PbCl2 (lead chloride), atomically thin sheet by PBEsol -> lattice constant a 4.278 Å, height between the outermost atoms 3.000 Å